First-principles data

Ti2TaSi6 in C222; r2SCAN; elastic tensor component C44: 120 GPa; elastic tensor component C55: 119 GPa; elastic tensor component C66: 156 GPa
Co8Ni3 in C2/m; r2SCAN; elastic tensor component C46: -2.4 GPa
CdC7H2O6·3H2O in P1; r2SCAN; elastic tensor component C11: 56.9 GPa; elastic tensor component C12: 29.1 GPa; elastic tensor component C13: 30.2 GPa; elastic tensor component C22: 37.5 GPa; elastic tensor component C23: 29.4 GPa; elastic tensor component C33: 80.2 GPa
ScCu5Al2 in P4/mmm; r2SCAN; elastic tensor component C11: 234 GPa; elastic tensor component C12: 37.9 GPa; elastic tensor component C13: 109 GPa; elastic tensor component C33: 163 GPa; elastic tensor component C44: 92.3 GPa; elastic tensor component C66: 26.2 GPa
LaGaSn in P3m1; r2SCAN; elastic tensor component C11: 129 GPa; elastic tensor component C12: 36.0 GPa; elastic tensor component C13: 39.6 GPa; elastic tensor component C33: 77.8 GPa; elastic tensor component C44: 50.1 GPa; elastic tensor component C14: -17.5 GPa
Zr5CN4 in R-3m; r2SCAN; elastic tensor component C11: 464 GPa; elastic tensor component C12: 141 GPa; elastic tensor component C13: 162 GPa; elastic tensor component C33: 442 GPa; elastic tensor component C44: 184 GPa; elastic tensor component C14: 31.7 GPa
NbZn3Ga3 in R-3m; r2SCAN; elastic tensor component C11: 223 GPa; elastic tensor component C12: 66.6 GPa; elastic tensor component C13: 47.0 GPa; elastic tensor component C33: 192 GPa; elastic tensor component C44: 52.0 GPa; elastic tensor component C14: 13.0 GPa
Ba3CaNb2O9 in P-3m1; r2SCAN; elastic tensor component C11: 238 GPa; elastic tensor component C12: 79.0 GPa; elastic tensor component C13: 80.4 GPa; elastic tensor component C33: 213 GPa; elastic tensor component C44: 82.1 GPa; elastic tensor component C14: -8.0 GPa
Tm3Au3Sb4 in I-43d; r2SCAN; elastic tensor component C11: 147 GPa; elastic tensor component C12: 61.8 GPa; elastic tensor component C44: 43.5 GPa
CeNiSn in Pnma; r2SCAN; elastic tensor component C11: 118 GPa; elastic tensor component C12: 37.6 GPa; elastic tensor component C13: 64.2 GPa; elastic tensor component C22: 125 GPa; elastic tensor component C23: 66.1 GPa; elastic tensor component C33: 78.0 GPa
CuMn2O4 in Imma; r2SCAN+U; elastic tensor component C44: 65.9 GPa; elastic tensor component C55: 78.6 GPa; elastic tensor component C66: 32.7 GPa
Tb3ReB7 in Cmcm; r2SCAN; elastic tensor component C11: 344 GPa; elastic tensor component C12: 89.2 GPa; elastic tensor component C13: 91.7 GPa; elastic tensor component C22: 322 GPa; elastic tensor component C23: 89.2 GPa; elastic tensor component C33: 373 GPa
BaCu2(AsO4)2 in P-1; r2SCAN; elastic tensor component C45: 5.1 GPa; elastic tensor component C46: 4.3 GPa; elastic tensor component C56: 1.2 GPa
La4Bi2SbN2 in C2/m; r2SCAN+rVV10; elastic tensor component C11: 85.4 GPa; elastic tensor component C12: 31.2 GPa; elastic tensor component C13: 25.7 GPa; elastic tensor component C22: 82.2 GPa; elastic tensor component C23: 35.1 GPa; elastic tensor component C33: 105 GPa
KC2O4N5·2H2O in P1; r2SCAN+rVV10; elastic tensor component C45: -4.1 GPa; elastic tensor component C46: -3.7 GPa; elastic tensor component C56: -0.9 GPa
LiCaBi in Pnma; r2SCAN+rVV10; elastic tensor component C44: 36.2 GPa; elastic tensor component C55: 25.2 GPa; elastic tensor component C66: 31.2 GPa
MnPd4In in C2/m; r2SCAN; elastic tensor component C11: 203 GPa; elastic tensor component C12: 148 GPa; elastic tensor component C13: 103 GPa; elastic tensor component C22: 185 GPa; elastic tensor component C23: 134 GPa; elastic tensor component C33: 201 GPa
Ag2HgSiTeSe3 in Cm; r2SCAN+rVV10; elastic tensor component C46: -0.6 GPa
YAgSeS in Cmm2; r2SCAN; elastic tensor component C11: 122 GPa; elastic tensor component C12: 33.3 GPa; elastic tensor component C13: 42.9 GPa; elastic tensor component C22: 119 GPa; elastic tensor component C23: 51.0 GPa; elastic tensor component C33: 91.4 GPa
Mg3PtBi in P2_1/m; r2SCAN; elastic tensor component C11: 71.1 GPa; elastic tensor component C12: 31.9 GPa; elastic tensor component C13: 39.7 GPa; elastic tensor component C22: 108 GPa; elastic tensor component C23: 31.5 GPa; elastic tensor component C33: 58.7 GPa
TaFe5 in F-43m; r2SCAN; elastic tensor component C11: 301 GPa; elastic tensor component C12: 122 GPa; elastic tensor component C44: 117 GPa
Ir3Si5 in P2_1/c; r2SCAN; elastic tensor component C11: 376 GPa; elastic tensor component C12: 113 GPa; elastic tensor component C13: 116 GPa; elastic tensor component C22: 353 GPa; elastic tensor component C23: 127 GPa; elastic tensor component C33: 393 GPa
BaBiAs in P21/m; r2SCAN+rVV10; elastic tensor component C46: 3.4 GPa
VFe6Al5 in C2/m; r2SCAN; elastic tensor component C11: 230 GPa; elastic tensor component C12: 60.4 GPa; elastic tensor component C13: 14.9 GPa; elastic tensor component C22: 230 GPa; elastic tensor component C23: 76.9 GPa; elastic tensor component C33: 235 GPa